First-principles data

With r²SCAN, we obtain for K2SnCd2Te4 in C2/m an atomic volume of 35.3 Å^3/atom.
With HSE06, we obtain for Cd₂SnNa₂Te₄ in C2/m, #12 an average electron effective mass of 0.24 m0.
With optPBE-vdW, we obtain for BiAg₂AsO₆ in C2, #5 (+2.4% [100] uniaxial strain) (remark: without LO-TO splitting) a maximum zone-center phonon frequency (no LO-TO splitting) of 577 cm-1.
Calculations on Al₂V₂Zr in P4/mbm, #127 with PBEsol yield a room-temperature resistivity of 42.8 μΩ·cm.
Calculations on AuCN (aurous cyanide) in P6mm, #183 with PBEsol+D3(BJ) yield an atomic volume of 15.1 Å^3/atom.
With PET-OMAD-S (machine-learned potential), we obtain for ordered In₁.₅Ga₀.₅AsBi in Pmm2, #25 a bulk modulus B of 44 GPa.
Calculations on SnAgCuY₂ in Amm2, #38 (pressure: 2 GPa) with PET-OMAD-S (machine-learned potential) (remark: without LO-TO splitting) yield a maximum zone-center phonon frequency (no LO-TO splitting) of 202 cm-1.
Calculations on CuSi₂P₃ in Imm2, #44 with PBEsol+D3(BJ) yield a formation enthalpy of -0.20 eV/atom.